Computed values

Q: What does PBEsol give for a neutral Au vacancy (site 1 of 2) in PdAu4In2 (Cmmm) (28-atom cell, from the pure elements)?
A: The defect formation energy is 0.77 eV.